First-principles data

| Compound | Space group | System | Method | Remark | Result |
|---|---|---|---|---|---|
| Ag2AsCuO4 | P1 | Ag vacancy defect, Wyckoff site 1a, x = 0.17, y = 0.75, z = 0.53 | HSE06 | further charges may be stable | trap level Et − Ev (0/-1) 0.73 eV; trap depth Ec − Et (0/-1) 0.36 eV |
| Cd4Te3Se | Pmm2 | F on Te's site, site 1c at 0.5 0 0.26 | r2SCAN+rVV10 with HSE06 band edges | - | trap level Et − Ev (+1/-1) 1.14 eV; trap depth Ec − Et (+1/-1) 0.26 eV |